Calculated properties

Sc6As3PS2 (space group C2/m); DFT-r2SCAN; single-crystal elastic constant C44 89.6 GPa; single-crystal elastic constant C55 60.0 GPa; single-crystal elastic constant C66 57.8 GPa; single-crystal elastic constant C15 14.5 GPa; single-crystal elastic constant C25 -8.2 GPa; single-crystal elastic constant C35 -6.6 GPa
indium gallium chromium fluoride InGaCrF6 (space group C2); r²SCAN+U; single-crystal elastic constant C11 63.7 GPa; single-crystal elastic constant C12 38.3 GPa; single-crystal elastic constant C13 21.3 GPa; single-crystal elastic constant C22 68.4 GPa; single-crystal elastic constant C23 21.2 GPa; single-crystal elastic constant C33 32.8 GPa
TlV2Cl8 (space group C2/m); r²SCAN+U+rVV10; single-crystal elastic constant C11 25.3 GPa; single-crystal elastic constant C12 6.7 GPa; single-crystal elastic constant C13 11.6 GPa; single-crystal elastic constant C22 22.5 GPa; single-crystal elastic constant C23 7.0 GPa; single-crystal elastic constant C33 23.0 GPa
Sc12Pd6Bi (space group Im-3); DFT-r2SCAN; single-crystal elastic constant C11 124 GPa; single-crystal elastic constant C12 58.5 GPa; single-crystal elastic constant C44 21.5 GPa